Task: estimate the PET-OMat-S (machine-learned potential) result for MgFePd6 (space group I4mm).
Answer: formation energy -0.3 eV atom⁻¹

Task: estimate the OFR2 result for Co2PdAl4 (space group Imm2, orthorhombic) (remark: doubtful: it includes the strain energy of another functional's geometry).
Answer: formation energy -0.3 eV atom⁻¹

Task: estimate the r2SCAN result for La2Rh4Si4ON (space group P4/mmm, tetragonal).
Answer: formation energy -1.4 eV atom⁻¹

Task: estimate the SevenNet-0 (machine-learned potential) result for Mn3HgS2Se2 (space group R3m, rhombohedral).
Answer: formation energy -0.4 eV atom⁻¹

Q: What does r2SCAN give for FePtPdNi (space group P2/m, monoclinic)?
A: The formation energy is -0.1 eV atom⁻¹.

Task: estimate the SevenNet-0 (machine-learned potential) result for CaMgAg3AuIn2 (space group R3m, rhombohedral) (R3m order with 17% unlike pairs).
Answer: formation energy -0.3 eV atom⁻¹

Q: What does SCAN give for Ta3Co4Al (space group P4/mmm, tetragonal) (remark: doubtful: it includes the strain energy of another functional's geometry)?
A: The formation energy is -0.3 eV atom⁻¹.

Task: estimate the PBEsol+D3(BJ) result for K2SnCl4I2 (space group I4/mmm).
Answer: formation energy -1.5 eV atom⁻¹

Q: What does r2SCAN give for Ca2Au4AgSn3 (space group P-4m2, tetragonal)?
A: The formation energy is -0.5 eV atom⁻¹.

Task: estimate the MACE-MPA-0 (machine-learned potential) result for VRu3 (space group Pm-3m).
Answer: formation energy -0.1 eV atom⁻¹

Task: estimate the PET-OMAD-S (machine-learned potential) result for Ga5PAs3Sb (space group Imm2, orthorhombic).
Answer: formation energy -0.3 eV atom⁻¹

Task: estimate the RPA@r2SCAN result for MgNbVO6 (space group Cm, monoclinic).
Answer: formation energy -2.7 eV atom⁻¹

Task: estimate the r2SCAN result for In3Al2P2As3 (space group Imm2, orthorhombic).
Answer: formation energy -0.5 eV atom⁻¹

Task: estimate the MACE-MPA-0 (machine-learned potential) result for Ni3In4Sn (space group P4mm, tetragonal).
Answer: formation energy -0.1 eV atom⁻¹

Task: estimate the PBEsol result for Cu2TiSe2Te (space group Imm2, orthorhombic).
Answer: formation energy -0.4 eV atom⁻¹

Q: What does PBEsol give for Rb2SnCl4 (space group C2/m)?
A: The formation energy is -1.6 eV atom⁻¹.